cubic GaAl₃P₄ in P4̄3m, No. 215, substitutional Rh on the Ga site, ordered alloy
functional: r2SCAN
remark: the spin is unsure
unpaired-electron count n_unp at a net charge of +2: 0.0
unpaired-electron count n_unp at a net charge of +1: 1
unpaired-electron count n_unp at a net charge of -1: 3
Rh site-projected magnetic moment inside the PAW augmentation sphere, defect charge +1: 0.39 μ_B
Rh site-projected magnetic moment inside the PAW augmentation sphere, defect charge -1: 1.37 μ_B